DFT results

1. monoclinic V2(CN2)N2 (space group C2/m, #12): r2SCAN E_form -0.59 eV/atom